According to SevenNet-l3i5 (machine-learned potential), Lu4AlNbO10 (space group Cc) (biaxially strained by -2.4% in the (100) plane) has an elastic strain energy of 7.401 meV per atom and a half-trace of the in-plane stress tensor (compression negative) of -3.470 GPa.
At the GFN1-xTB (tight binding) level, anatase TiO2 (space group I41/amd) (+1% biaxial strain in the (110) plane, other dimensions held) (remark: doubtful) shows a hole effective mass mh* harmonically averaged over directions of 1.238 m_0. In experiments on unstrained TiO2 (anatase, I41/amd), the hole mass is 0.8 m_e.
At the PET-OMat-S (machine-learned potential) level, a 2D form of SnBiSbS4 shows an average two-dimensional elastic modulus E2D of 66.88 N/m.
At the GGA-PBEsol level, a sheet of CuSnO2 (-1% uniaxial strain along a shortest lattice vector) shows an elastic strain energy of 0.763 meV per atom.
According to PBE+D3(BJ), NbF5 (space group I4/m) (remark: without LO-TO splitting) has an ω_max(Γ) of 679 cm⁻¹.
According to rev-vdW-DF2, Ge2BiSb3Te8 (space group Pm) (biaxially strained by -0.8% in the (001) plane) has a lattice parameter a of 7.390 Å, a b-axis length of 4.268 Å, a lattice parameter c of 14.09 Å, a mass density of 6.603 g/cm3, a mean NN distance of 2.985 Å and a shortest Te–X distance (X in the first shell) of 2.840 Å.
According to GGA-PBEsol, Hf3Zr (space group Pmm2) (biaxially strained by +1.2% in the (010) plane) has a longest Hf–neighbour distance in the first coordination sphere of 3.217 Å and a strain along the (010) plane normal of -0.870 %.
According to GGA-PBEsol, Li2BaMgP2O8 (space group P-3m1) (remark: doubtful) has a hole effective mass mh* harmonically averaged over directions of 2.330 m_0.